First-principles data

chalcopyrite MgSnAs2 was studied in HSE06, where its HSE06 density-of-states hole mass mdh equals 0.46 m₀, its valence band complexity factor Nv*K* from HSE06 equals 0.9, its smallest principal hole effective mass (HSE06) equals 0.40 m₀, its HSE06 hole effective mass along the heaviest direction equals 0.58 m₀, its min[E_VB1(k) − E_VB2(k)] for the top two valence bands near the VBM (HSE06) equals 0.01 eV and its assured Nv*K* for holes (HSE06) equals 0.9.